Computed values

With HSE06-D3(BJ)//r2SCAN+rVV10 with a CCSD(T) cluster correction, we obtain for the etch step (*Si)(*SiH)2SiH + HBr(g) → (*SiH)2SiHBr + *SiH (HBr breaking the Si-Si back bond) on Si(110) surface with each topmost Si atom bonded to one H atom (simulation box with 1.25 nm² in-plane area) (remark: r2SCAN+rVV10 missed its lab check on barriers) an E(TS) − E(adsorbed reactants) of 2.38 eV, a barrier height relative to the separated reactants of 2.22 eV, a reverse barrier of 2.64 eV and an overall E_a (max. rise from any state to a later state) of 2.38 eV.

With rev-vdW-DF2//r2SCAN+rVV10, we obtain for the etch step (*O)3SiF + H2S(g) → (*O)2SiF(SH) + *OH (H2S breaking the Si-O back bond) on α-cristobalite SiO₂(101) surface with 4.9 single silanols/nm² (simulation box with 1.63 nm² in-plane area) (remark: r2SCAN+rVV10 missed its lab check on barriers) an E(TS) − E(adsorbed reactants) of 1.83 eV, a barrier height relative to the separated reactants of 1.36 eV and a reverse barrier of 0.23 eV.